Simulation summary

| formula | system | theory | remark | Hf 4f7/2 BE (vs. E_vac of the adsorbate-free surface, one-point calibration to experiment) [eV] |
|---|---|---|---|---|
| amorphous HfO2 with 6.7 OH per nm² | surface Hf atom (bonded to 7 O, and to Cl of the adsorbate; 3.3 Å below the adsorbate-free surface's top heavy atom) beside intact adsorbed SiMeCl3, coverage 0.84 per nm² | r2SCAN ΔSCF on r2SCAN+rVV10 geometries | its lab check passed, but had no case like this; one small patch, and a learned potential made the glass; its calibration, in a metal, may not carry over; at best metastable, as a reacted form is lower; a bond of the surface opens; less sure for a transition metal in a compound | 20.96 |